[DFT-HSE06] 4H-silicon carbide, O substitutional on C paired with O in an interstitial position: binding energy (positive if they attract) (O_C(+2) + O_i(0) → O_C–O_i(+2)) = 1.01 eV, binding energy (positive if they attract) (O_C(0) + O_i(0) → O_C–O_i(0)) = 4.63 eV
[DFT-HSE06] wolframite-type GaTaO4 (P2/c), Ga vacancy (remark: further charges may be stable): transition level above valence band (+2/0) = 1.32 eV, transition level below conduction band (+2/0) = 3.86 eV, transition level above valence band (0/-1) = 1.51 eV, transition level below conduction band (0/-1) = 3.67 eV, transition level above valence band (-1/-3) = 1.58 eV, transition level below conduction band (-1/-3) = 3.61 eV
[r2SCAN+rVV10 with HSE06 band edges] BaLaAgSe2S (Cmcm, No. 63): p type limit above valence band = -0.05 eV, n type limit below conduction band = 0.62 eV
[r2SCAN with HSE06 band edges] ordered CuIn0.5Ga0.5O2 (P-3m1, No. 164), N substitutional on O, Wyckoff 2d, x = 1/3, y = 2/3, z = 0.42 (remark: further charges may be stable): unpaired electrons (charge 0) = 1, unpaired electrons (charge -1) = 0.00
[DFT-r2SCAN] Nb3S5 (P1, No. 1), (01-1) slab, terminated by 5 S over 5 Nb, 5 S and Nb: work function = 6.12 eV
[DFT-r2SCAN] Y2Mo2C3 (C2/m), (100) surface, ending in half a plane of C over Y: tensile surface stress averaged over directions = 0.0 N/m
[r2SCAN+rVV10] Ag0.5Cu0.5InSe2 (I-42d, No. 122), disordered solid solution: formation energy = -0.51 eV per atom
[r2SCAN with HSE06 band edges] Cu4CdZnSn2S8 (P-42m), N on S's site, site 4n at 0.26 0.26 0.63, in the growth that favours it most: formation energy with Fermi level in mid gap = 2.75 eV
[DFT-r2SCAN] Y0.733Sr0.267Ge (Cmcm), random alloy: mixing energy = 60.4 meV/atom, interaction parameter = 0.617 eV per shared site, density = 5.55 g/cm³, volume above Vegard's law = -0.7 %
[r2SCAN+rVV10] InSb2S4Cl (C2/m), (20-1) surface, ending in half a plane of S over Sb2Cl, from the bulk band edges: ionization potential = 5.86 eV
[DFT-r2SCAN] YGe3 (Cmcm), (110) surface, ending in Y over Ge: work function = 3.13 eV
[r2SCAN+rVV10 with HSE06 band edges] ordered Mg0.75Zn0.25Te (P-43m, No. 215), H in an interstitial position, optimal growth conditions for forming the defect: formation energy with Fermi level at valence band top (charge +1) = 0.69 eV, formation energy with Fermi level at valence band top (charge -1) = 3.30 eV
[r2SCAN with HSE06 band edges] Bi3SbO7 (P-1, No. 2), Si substitutional on Sb, Wyckoff 1b, (x, y, z) = (0, 0, 0.5) (remark: further charges may be stable): unpaired electrons (charge +1) = 0.00, unpaired electrons (charge 0) = 1, unpaired electrons (charge -1) = 0.00
[DFT-r2SCAN] Ba3ZnSb2O9 (P6_3/mmc, No. 194), neutral missing Zn atom, zinc-rich environment: unrelaxed formation energy = 7.78 eV
[DFT-r2SCAN] Ba7Al10 (R-3m, No. 166), (0001) slab, terminated by Ba over Al: surface energy = 0.38 J/m²
[DFT-r2SCAN] silicon (Si), substitutional Ga impurity paired with a native Si interstitial (remark: Ga_Si–Si_i(+1) has rearranged away from the named sites): binding energy (positive if they attract) (Ga_Si(-1) + Si_i(+2) → Ga_Si–Si_i(+1)) = 1.68 eV